Calculated properties

SnGeO2 (P4/nmm), +4.5% (001) biaxial strain, out-of-plane dimension fixed by r2SCAN+rVV10 -> calculated energy band gap 1.47 eV
TaCrAlC (P-3m1), pressure: 5 GPa by r2SCAN -> DOS near E_F (about ±0.2 eV) 0.367 states/eV per atom
inverse perovskite La3InO by r2SCAN+rVV10 -> DOS near E_F (about ±0.2 eV) 0.574 states/eV per atom, G_H 41.68 GPa, polycrystalline Young's modulus (Hill) 104.9 GPa, C11 133.1 GPa, C12 42.30 GPa, C44 39.36 GPa
cubic LaAlO3 (Pm-3m), -3% uniaxial strain along [110] by GW (G0W0@PBE) -> calculated energy band gap 4.47 eV; vs experiment: unstrained LaAlO3 (perovskite, R-3c): band gap 5.6 eV
CdPbO2, 2D sheet, biaxial in-plane strain ε = -2% by SevenNet-0+D3(BJ) (machine-learned potential) -> strain-induced change in total energy 5.327 meV atom⁻¹, mean in-plane 2D stress (positive = tensile) -0.986 N/m
IrHf2NbO8 (Cmm2), uniaxially strained by +2.4% along [100] by PET-OMat-S (machine-learned potential) -> strain-induced change in total energy 7.933 meV atom⁻¹, stress along the uniaxial loading direction (positive for tension) 8.476 GPa
BC2O (P2221), on the lattice of BC2N by PW91 -> density of states at the Fermi level 0.231 states/eV per atom
Mo6PtAl (Pm-3), -3% uniaxial strain along [110] by PBE -> calculated energy band gap 0.00 eV